DFT results

MgCdGe₂As₄ [I4̄, #82], ε = +2% along [100], all other strain components zero; GGA-PBEsol (remark: without LO-TO splitting); ω_max(Γ): 282 cm-1